Task: estimate the PET-OMat-S (machine-learned potential) result for monoclinic Ca2Mg10Al3Ga in C2, No. 5 (remark: doubtful: the cell and its end members may not have kept one structure).
Answer: CaMg5Ga2–CaMg5Al2 mixing energy (Immm endmembers as reference) 9.395 meV/atom